| compound | space group | method | remark | calculated band gap [eV] | experiment |
|---|---|---|---|---|---|
| NaBaAs | P4/nmm | DD-r2SCANH with spin-orbit coupling | - | 1.16 | - |
| corundum-type Tm₂S₃ | - | HSE06 hybrid DFT | 4f levels left out | 3.42 | Tm2S3 (cubic): band gap = 2.43 eV |
| Rb8Pd3Sb8 | C2/m | DFT (PBEsol) | - | 0.43 | - |
| AuCl | Cmme, #67 | HSE06 hybrid DFT | - | 2.79 | - |
| CrRbTe₂ | P3̄m1, #164 | r2SCAN+rVV10 | - | 0.65 | - |
| AuAgNa₄P₂ | C2/m, #12 | HSEsol | - | 0.92 | - |
| ZrFe4Si2 | Pnnm | r2SCAN meta-GGA | - | 0.00 | - |
| RbNiO2 | Pmmn | HSE06 hybrid DFT | - | 2.30 | - |
| W₂YCsO₈ | P2/c, #13 | HSE06 hybrid DFT | - | 5.35 | - |
| ScNaSe₂ | Cmmm, #65 | DD-r2SCANH with spin-orbit coupling | - | 2.14 | - |
| InBa₂O₃Br | P4/nmm, #129 | r2SCAN+rVV10 | - | 2.57 | - |
| RuBeLiO₄ | Pnma, #62 | r2SCAN meta-GGA | - | 0.67 | - |
| NiUC₂ | P4/nmm, #129 | r2SCAN meta-GGA | - | 0.00 | - |
| MgLi₄Te₃ | P4̄3m, #215 | HSE06 hybrid DFT | - | 0.60 | - |
| Ba₂AsF | Fdd2, #43 | r2SCAN+rVV10 | - | 0.83 | - |
| NiS₂ | Pnnm, #58 | HSE06+D3 | - | 1.79 | NiS2 (vaesite, Pa-3): band gap = 0.3 eV (300 K, approximate value) |
| AuCuI₂ | C2/m, #12 | HSE06 hybrid DFT | - | 2.17 | - |
| HgVCl3 | Cmcm | r2SCAN+U+rVV10 | - | 0.29 | - |
| Ca6Sn5Si7O30 | P-1 | r2SCANh | - | 5.23 | - |
| Ti₄ScS₅ | C2, #5 | r2SCAN meta-GGA | - | 0.00 | - |
| V₄Cu₃LiO₁₂ | R3, #146 | r2SCAN meta-GGA | - | 0.70 | - |
| FeCuSiO₄ | I4̄, #82 | r2SCAN+rVV10 | - | 0.59 | - |
| SnRuEr | P6̄2m, #189 | DFT (PBE) | 4f levels left out | 0.00 | - |
| MoCrB4 | P6/mmm | r2SCAN meta-GGA | - | 0.00 | - |